Computed values

1. Ce6BeO12 (space group R-3): DFT (PBEsol) magnetic moment 0.11 μB/atom
2. inverse spinel NiGa2O4 (space group P4122): r²SCANh magnetic moment 0.00 μB/atom